bare Ru(0001), C atom (bonded to 3 H and C) of intact adsorbed BuPO3H2, coverage 0.63 per nm²
functional: r2SCAN on r2SCAN+rVV10 geometries
Q_Bader of C (ground state): 0.02 e
Bader atomic charge q(C) in the core-hole final state, hole charge counted: -1.11 e
change in adsorbate Bader electron population from the ground state to the core-hole state (overestimates electron transfer): 0.29

a-HfO2 with OH coverage of 6.7 nm⁻², C atom (bonded to N and 3 C) of intact adsorbed tBuNH2, at a coverage of 0.84/nm²
functional: r2SCAN on r2SCAN+rVV10 geometries
remark: one small patch, and a learned potential made the glass
Q_Bader of C (ground state): 0.36 e
Bader atomic charge q(C) in the core-hole final state, hole charge counted: -0.72 e
change in adsorbate Bader electron population from the ground state to the core-hole state (overestimates electron transfer): 0.11

hexagonal La2O3 with a bare (0001) surface, C atom (bonded to H, 2 C and Hf; one of 5 alike) of intact adsorbed HfCp(NMe2)3, at a coverage of 0.83/nm²
functional: r2SCAN on r2SCAN+rVV10 geometries
Q_Bader of C (ground state): -0.15 e
initial-state ΔBE(C 1s) range across like atoms (max − min): 0.12 eV

4H-SiC, pair made of a titanium atom occupying a silicon lattice site and a carbon self-interstitial, 4H polytype, charge 0, on the Si site with 4 C at 1.88 to 1.89 Å and the C site with 4 Si at 1.89 Å, atom: C with 3 Si at 1.83 Å and 1 Ti at 2.06 Å, 2.1 Å from the defect
functional: r²SCAN
QTAIM atomic charge of C in the ground state: -2.59 e
Δq_Bader(C) relative to the pristine bulk: 0.14 e

clean Mo(110) surface, C atom (bonded to H and 2 C, and to 2 Mo of the surface; one of 3 alike) of intact adsorbed HfCp(NMe2)3, at a coverage of 0.89/nm²
functional: r2SCAN on r2SCAN+rVV10 geometries
remark: partly dissociated, with a bond stretched by over 18%
Q_Bader of C (ground state): -0.28 e
Bader atomic charge q(C) in the core-hole final state, hole charge counted: -1.18 e
change in adsorbate Bader electron population from the ground state to the core-hole state (overestimates electron transfer): 0.87
initial-state ΔBE(C 1s) range across like atoms (max − min): 0.10 eV

monoclinic ZrO2, pair made of a carbon atom occupying an oxygen lattice site and a lanthanum atom occupying a zirconium lattice site, charge +3, on the O site with 3 Zr at 2.05 to 2.16 Å, atom: C with 2 O at 1.31 to 1.32 Å and 2 Zr at 2.47 to 2.62 Å, part of the defect
functional: r²SCAN
QTAIM atomic charge of C in the ground state: 1.11 e

β-Si3N4(0001) surface with 6.0 OH and 6.0 NH groups per nm², C atom (in C11H24N3Zr; bonded to 3 H and N; one of 6 alike) of reacted ZrCp(NMe2)3 (turned into C11H24N3Zr (with H from the slab, on O)), at a coverage of 0.67/nm²
functional: r2SCAN on r2SCAN+rVV10 geometries
remark: the surface is metastable, as it has a lower form; other products may be lower
Q_Bader of C (ground state): 0.38 e
Bader atomic charge q(C) in the core-hole final state, hole charge counted: -0.75 e
change in adsorbate Bader electron population from the ground state to the core-hole state (overestimates electron transfer): 0.08
initial-state ΔBE(C 1s) range across like atoms (max − min): 0.82 eV

hydroxylated (1-102) surface of α-Al2O3 with OH coverages of 4.1 nm⁻² (terminal) and 4.1 nm⁻² (bridging), C atom (in CH3; bonded to 3 H, and to Al of the surface) of reacted AlMe3 (split into C2H6Al (on Al and O) and CH3 (on Al)), at a coverage of 0.82/nm²
functional: r2SCAN on r2SCAN+rVV10 geometries
remark: other products may be lower
Q_Bader of C (ground state): -0.62 e
Bader atomic charge q(C) in the core-hole final state, hole charge counted: -1.35 e
change in adsorbate Bader electron population from the ground state to the core-hole state (overestimates electron transfer): 0.19

bare anatase-phase TiO2 (101) substrate, C atom (bonded to 2 O and C) of intact adsorbed EtCOOH, at a coverage of 0.86/nm²
functional: r2SCAN on r2SCAN+rVV10 geometries
remark: less sure, as electrons probably drifted into a level that the hole pulls down
Bader atomic charge q(C) in the core-hole final state, hole charge counted: 0.51 e
change in adsorbate Bader electron population from the ground state to the core-hole state (overestimates electron transfer): 0.23

pristine InAs (110) facet, C atom (in C2H5; bonded to 2 H and C, and to In of the surface) of the adsorbed product of the step ZnEt2 → ZnEt* + Et*, at a coverage of 0.64/nm²
functional: r2SCAN on r2SCAN+rVV10 geometries
remark: the product may have lower forms
Q_Bader of C (ground state): -0.25 e
Bader atomic charge q(C) in the core-hole final state, hole charge counted: -1.15 e
change in adsorbate Bader electron population from the ground state to the core-hole state (overestimates electron transfer): 0.45

clean Cu(111) surface, C atom (bonded to H, C and Co, and to 3 Cu of the surface) of intact adsorbed dicobalt hexacarbonyl tert-butylacetylene, at a coverage of 0.67/nm²
functional: r2SCAN on r2SCAN+rVV10 geometries
remark: partly dissociated, with a bond stretched by over 18%
Q_Bader of C (ground state): -0.48 e
Bader atomic charge q(C) in the core-hole final state, hole charge counted: -1.21 e
change in adsorbate Bader electron population from the ground state to the core-hole state (overestimates electron transfer): 0.92

clean W(110) surface, C atom (in C8H21N2Si; bonded to 2 H, N and C; C-N 1.49 Å, C-C 1.51 Å) of reacted SiH2(NEt2)2 (split into C8H21N2Si (on W) and H (on W)), at a coverage of 0.67/nm²
functional: r2SCAN on r2SCAN+rVV10 geometries
remark: other products may be lower
Q_Bader of C (ground state): 0.29 e
Bader atomic charge q(C) in the core-hole final state, hole charge counted: -0.79 e
change in adsorbate Bader electron population from the ground state to the core-hole state (overestimates electron transfer): 0.59